[r2SCAN meta-GGA] V_O + 2F defect close to the β-Ga2O3(-201)/amorphous SiO2 interface, 1.0 Å from interface 1 on the β-Ga2O3 side (remark: one site in one model; not checked against measurements): passivation reaction energy (negative if exothermic) exchanging atoms with F2 molecules (Fermi level at mid-gap of β-Ga2O3) = -7.06 eV, passivation reaction energy (negative if exothermic) from 2 HF, releasing H2 (Fermi level at mid-gap of β-Ga2O3) = -1.42 eV
[HISS] Si dangling bond (backed by three O) with added F near the interface of SiO2 on Si0.75Ge0.25(001) strained to Si, within non-crystalline SiO2, 3.6 Å from interface no. 2 (remark: one site in one model; the site was built around H, so may be tight; a lower structure may be missing; not checked against measurements): passivation energy ΔE_pass w.r.t. molecular F2 at EF − E_VBM = Eg/2 in Si0.75Ge0.25 (< 0 if exothermic) = -6.44 eV, energy of passivation by HF with release of 1/2 H2 (exothermic if negative), Fermi level at mid-gap of Si0.75Ge0.25 = -3.40 eV
[HSE06+D3(BJ)] S vacancy with added F near the interface of amorphous Al2O3 on monolayer MoS2, located in the single layer of MoS2, 1.5 Å off interface #1 (remark: one site in one model; not checked against measurements): ΔE of passivation with a F2 molecular reference at EF = E_midgap(1L MoS2), negative = exothermic = -3.70 eV, passivation reaction energy (negative if exothermic) from HF, releasing 1/2 H2 (Fermi level at mid-gap of monolayer MoS2) = -0.79 eV
[HISS] •N≡Si2Ga dangling bond with an added F, near the interface of Si3N4 on polar-face GaN, 1.3 Å deep in a-Si3N4 on Ga-face GaN (0001), interface 1 (remark: one site in one model; the site was built around H, so may be tight; a lower structure may be missing; the passivant doesn't stay bonded at the defect; the defect moves or rebonds away from this site; not checked against measurements): passivation energy ΔE_pass w.r.t. molecular F2 at EF − E_VBM = Eg/2 in GaN (< 0 if exothermic) = -1.83 eV, energy of passivation by HF with release of 1/2 H2 (exothermic if negative), Fermi level at mid-gap of GaN = 1.21 eV